With PBE+U, we obtain for Zr2N2O (space group I4/mmm) (remark: doubtful) a CBM effective mass of 0.32 mₑ.
Calculations on YSc2InN4 (space group Pmm2) (+2% biaxial strain in the (001) plane, other dimensions held) with r²SCAN yield a CBM effective mass of 0.32 mₑ.
With PBEsol, we obtain for PbCdS2 (space group P3m1) a CBM effective mass of 0.39 mₑ.
Calculations on Rb2Te (space group P63/mmc) (at 4.5 GPa) with SCAN yield a CBM effective mass of 0.30 mₑ.
With LDA, we obtain for Mo3WS8 (space group Imm2) (remark: doubtful) a CBM effective mass of 0.54 mₑ.
With PBE, we obtain for Mg3CdZn4O8 (space group Pm) a CBM effective mass of 0.23 mₑ.
With LDA, we obtain for CaCO3 (space group Pnma) (+0.8% biaxial strain in the (001) plane) a CBM effective mass of 1.32 mₑ.
Calculations on Zn4TeSe3 (space group P-43m) with r²SCAN yield a CBM effective mass of 0.13 mₑ.